First-principles data

Within ωB97M-V/C-PCM//B3LYP-D4, H₂O₂/F⁻ oxidation of the Si-Si bond in the silicon cluster model Si(SiH₃)₃-SiH₃, in water (1 mol dm⁻³ preassociated etchant, 3 further water molecules treated explicitly, oxidation in more than one elementary step) (remark: this method missed its lab check; the change with temperature is unreliable) is found to have a lg(k/s⁻¹) per bond from Eyring theory at 80 °C and c(preassociated etchant) = 1 mol/L of -1.8. Within r2SCAN+rVV10, the reaction O-H* + InMe3 → O-InMe2* + CH4 (first ligand exchange) on hydroxylated m-HfO₂(1̄11) with 2.3 terminal and 2.3 bridging OH groups per nm² (1.31 nm² simulation cell) is found to have a zero-point vibrational energy (ZPVE) correction to the barrier height, measured from the adsorbed state of -0.13 eV, a difference in zero-point energy between the transition state and the separated reactants of -0.05 eV, a ZPE(adsorbed state before reaction) − ZPE(separated reactants) of 0.08 eV and a ZPE correction to the reaction energy, separated reactants → separated products of 0.01 eV. Within r2SCAN+rVV10, a bilayer of MoSSe (S-Mo-Se from the bottom) on MoSSe (Se-Mo-S from the bottom) in AbA AbA stacking (at -4% biaxial strain, sites lettered from the bottom, anions in capitals) (remark: not checked against measurements) is found to have a ΔE relative to AbA BcB stacking of 64.94 meV per unit cell and a distance from the top atomic plane of the lower layer to the bottom atomic plane of the upper layer of 3.698 Å. OH⁻-induced rupture of the Si-O linkage in the SiH₂(GeH₃)-OH cluster (a model of SiGe) in aqueous solution (3 extra explicit H2O, [etchant] = 1 M, associative pathway) was studied in PBE0-D3(BJ)/SMD//B3LYP-D4 (remark: this method missed its lab check), where its overall free-energy barrier ΔG‡ (25 °C, largest climb from the reactants or any earlier minimum) equals 59.6 kJ/mol and its log10(k_Eyring/s⁻¹) per bond at 25 °C with 1 mol/L etchant equals 2.4. the decomposition of surface-bound CHCNH to surface-bound CCNH and hydrogen adatom on Pt(111) was studied in rev-vdW-DF2, where its breaking C-H bond distance at the TS equals 1.47 Å, its magnitude of the imaginary frequency at the transition state in the rigid-slab approximation equals 780 cm-1, its net QTAIM charge on the adsorbate in the transition state equals -0.10 e and its zero-point energy contribution to the forward activation barrier equals -0.14 eV. A suspended (0001)-oriented film, 1.75 nm in thickness, of TaSi₂ [P6₂22, No. 180] (conduction along [112̄0] at 300 K, 8 atomic planes thick) was studied in RPBE on rescaled r2SCAN geometries (remark: not checked against measurements), where its width-normalized ballistic conductance at ΔEF = -0.2 eV equals 10.1 G₀/nm, its width-normalized ballistic conductance at ΔEF = -0.1 eV equals 11.4 G₀/nm, its width-normalized ballistic conductance at ΔEF = +0.1 eV equals 10.7 G₀/nm and its width-normalized ballistic conductance at ΔEF = +0.2 eV equals 10.6 G₀/nm. Within TASK, a vacant Si site near the boundary between Si₂N₂O and a Si(001) substrate (depth in Si = 3.5 Å, relative to interface 1) (remark: one site in one model; one charge is only metastable; the same calculation in HSE06 missed its lab check) is found to have a (-2/-3) charge transition level above the Si VBM of 1.38 eV. Within LAK on r2SCAN geometries, an O atom (bonded to 2 In and 1 Ga; 3.22 Å from the defect) at an O vacancy holding one H (charge -1; as H on metal; the missing O was bonded to 3 In and 1 Ga; nearest metals In at 2.1 Å, In at 2.2 Å, Ga at 2.5 Å, In at 2.7 Å and In at 3.6 Å) in amorphous In-Ga oxide (In:Ga = 3:1) (remark: such values missed their lab check; a learned potential made the glass; it may ionize in a larger cell; metals trap two of the electrons, and in HSE06 such forms are almost never as stable as charge +1) is found to have a ¹⁷O quadrupolar coupling constant C_Q of 4.72 MHz.